Computed values

CuIn(10-10) surface (space group P6/mmm, #191), thickness t = 6.1 Å; DFT-PBEsol (remark: doubtful); density of states within about 0.2 eV of the Fermi level 0.449 states/eV per atom
Mo2RhNi (space group I4/mmm, #139); DFT-r2SCAN; density of states within about 0.2 eV of the Fermi level 0.892 states/eV per atom; mean Fermi velocity 3.684 10⁵ m/s
Sc3RuPt2, slab model of the (10-10) surface, around 12 Å thick, {211} surface in the parent cubic setting, substitutional Pd on the outermost Pt sites; DFT-r2SCAN; density of states within about 0.2 eV of the Fermi level 0.494 states/eV per atom
Cu3Au-type Pt3Sn(111) surface, thickness t = 6.9 Å; r²SCAN+SOC; density of states within about 0.2 eV of the Fermi level 0.833 states/eV per atom
Hf2AlB6(10-10) surface (space group P6/mmm, #191), thickness t = 18.5 Å; DFT-r2SCAN; density of states within about 0.2 eV of the Fermi level 0.233 states/eV per atom
Ni8Sb(001) surface (space group I4/mmm, #139), thickness t = 5.4 Å; MVS (remark: doubtful); density of states within about 0.2 eV of the Fermi level 1.542 states/eV per atom; spin polarisation near the Fermi level -80.69 %
SrLa4 (space group I4/mmm), (110) surface, 7.8 Å film; optB88-vdW (remark: doubtful); density of states within about 0.2 eV of the Fermi level 1.524 states/eV per atom
Mg2Ir2Al(010) surface (space group Immm, #71), thickness t = 11.1 Å; DFT-r2SCAN; density of states within about 0.2 eV of the Fermi level 0.425 states/eV per atom
La6NiSn2 (space group Fm-3m, #225); DFT (LDA); density of states within about 0.2 eV of the Fermi level 0.927 states/eV per atom
Nb2VWC3 (space group R3m), (11-20) surface, 6.1 Å film; r²SCAN+SOC; density of states within about 0.2 eV of the Fermi level 0.507 states/eV per atom
CaIn2Ge2(11-20) surface (space group P-3m1, #164), thickness t = 8.9 Å; DFT-PBEsol; density of states within about 0.2 eV of the Fermi level 0.072 states/eV per atom
Zr4SnC2Sb(11-20) surface (space group P-6m2, #187), thickness t = 8.4 Å; r²SCAN+SOC; density of states within about 0.2 eV of the Fermi level 0.423 states/eV per atom
Sr4Ag(101) surface (space group I4/m, #87), thickness t = 11.2 Å; r²SCAN+D3(BJ)-ATM+SOC; density of states within about 0.2 eV of the Fermi level 1.144 states/eV per atom
VMoMnFeAl (space group R3m, #160); OFR2; density of states within about 0.2 eV of the Fermi level 0.528 states/eV per atom
Ta6Zn7(10-11) surface (space group R-3m, #166), thickness t = 12.8 Å; N12; density of states within about 0.2 eV of the Fermi level 0.755 states/eV per atom
ZrSb(010) surface (space group Cmcm, #63), thickness t = 15.6 Å; DFT-HSE06; density of states within about 0.2 eV of the Fermi level 0.519 states/eV per atom
Ba3Mg2(110) surface (space group P4/mmm, #123), thickness t = 12.1 Å; DFT-PBEsol; density of states within about 0.2 eV of the Fermi level 1.263 states/eV per atom
IrCo3(11-20) surface (space group P-6m2, #187), thickness t = 3.9 Å; DFT-r2SCAN; density of states within about 0.2 eV of the Fermi level 0.950 states/eV per atom; spin polarisation near the Fermi level -57.53 %; largest spin moment on one atom 2.179 μB
PdPtGe(11-20) surface (space group P3m1, #156), thickness t = 4.1 Å; DFT (LDA) (remark: doubtful); density of states within about 0.2 eV of the Fermi level 0.622 states/eV per atom
Mg2YCu2Ge2 (space group R-3m, #166); DFT-r2SCAN; density of states within about 0.2 eV of the Fermi level 0.201 states/eV per atom
ZrAg4 (space group I4/m, #87); v2-sregTM; density of states within about 0.2 eV of the Fermi level 0.428 states/eV per atom
Co2NiGa3 (space group P-3m1), (10-10) surface, 10.5 Å film; DFT-PBEsol; density of states within about 0.2 eV of the Fermi level 0.681 states/eV per atom; spin polarisation near the Fermi level -6.98 %; largest spin moment on one atom 0.522 μB
Hf2ZnIn, (110) film, about 8 Å thick, with Ga for the outermost In; DFT-HSE06; density of states within about 0.2 eV of the Fermi level 0.717 states/eV per atom
CaLa2Te3(10-10) surface (space group P-3m1, #164), thickness t = 7.8 Å; DFT-r2SCAN; density of states within about 0.2 eV of the Fermi level 0.998 states/eV per atom
PdAuAl4 (space group P4/mmm), (101) surface, 13.7 Å film; DFT (LDA); density of states within about 0.2 eV of the Fermi level 0.429 states/eV per atom
TaRh2Al (space group P4/mmm, #123); DFT (LDA); density of states within about 0.2 eV of the Fermi level 0.511 states/eV per atom; mean Fermi velocity 5.853 10⁵ m/s
Ag4Al3 (space group R3m), (11-20) surface, 7.3 Å film; DFT (LDA) (remark: doubtful); density of states within about 0.2 eV of the Fermi level 0.391 states/eV per atom
Ti4WGe3(101) surface (space group I4/mcm, #140), thickness t = 6.8 Å; DFT-PBEsol; density of states within about 0.2 eV of the Fermi level 1.059 states/eV per atom
Sc3AsTe (space group P21/m, #11); TM; density of states within about 0.2 eV of the Fermi level 0.817 states/eV per atom
HfZrCTe (space group P-3m1, #164); DFT-PBEsol; density of states within about 0.2 eV of the Fermi level 0.222 states/eV per atom; shear modulus (Hill average) 104.4 GPa; Young's modulus (Hill average) 254.7 GPa; elastic constant C11 268.6 GPa; elastic constant C12 79.41 GPa; elastic constant C13 96.54 GPa
ZrTi3Nb3, slab model of the (001) surface, ca. 15 Å thick, in the ordered crystal's own setting; DFT-r2SCAN; density of states within about 0.2 eV of the Fermi level 1.381 states/eV per atom
ZrCl (space group P-3m1, #164), atomically thin sheet, layer count 3; mTASK; density of states within about 0.2 eV of the Fermi level 0.506 states/eV per atom